- 4Hb-tantalum(IV) selenide (#194): MS-PBEl electronic DOS in a window of about ±0.4 eV centered on the Fermi energy 0.535 states/eV per atom
- GaIr2Ca3 (#167), substitutional Ge impurity at the Ga site, substituted fraction x = 1/4: HSE06 hybrid DFT electronic DOS in a window of about ±0.4 eV centered on the Fermi energy 0.440 states/eV per atom
- Al4N2PAs (#160), neutral P on the As site, supercell of 32 atoms: LAK electronic DOS in a window of about ±0.4 eV centered on the Fermi energy 0.049 states/eV per atom
- TaNbW6 (Cmmm), neutral W vacancy (site 1 of 3), 32-atom cell: r2SCAN+rVV10+SOC electronic DOS in a window of about ±0.4 eV centered on the Fermi energy 0.483 states/eV per atom
- NiNbTe5 (#63): BEEF-vdW electronic DOS in a window of about ±0.4 eV centered on the Fermi energy 0.361 states/eV per atom
- Zn3Mg6Sr2 (#189): HSE12s electronic DOS in a window of about ±0.4 eV centered on the Fermi energy 0.522 states/eV per atom
- AgRh5La8 (#82), substitutional Zr impurity at the La site (next to 1 Ag and 2 Rh), substituted fraction x = 1/16: HSE12s electronic DOS in a window of about ±0.4 eV centered on the Fermi energy 0.593 states/eV per atom
- CaRuFeSi2 (I-4m2): AM05 electronic DOS in a window of about ±0.4 eV centered on the Fermi energy 0.758 states/eV per atom